DFT results

Calculations on VPtS<sub>3</sub>Te (P3m1) with hybrid DFT (HSE06) (remark: doubtful: it includes the strain energy of another functional's geometry) yield an E<sub>f</sub> of -0.65 eV atom⁻¹.
With PBEsol+D3(BJ), we obtain for NaCuS (F-43m) a volume of 16.1 Å³/atom.